According to HSE06@PBE, In4Ga2P3As3 (Cm) (-0.75% uniaxial strain along [001]) has a computed bandgap energy of 1.0 eV.
At the GGA-PBEsol level, α-MoB2 (P6/mmm) (remark: doubtful: differences from other cells or methods may come from unequal k-meshes, smearings or other settings) shows a lowest ω_opt(Γ) (< 0 if imaginary) of 294.7 cm^-1.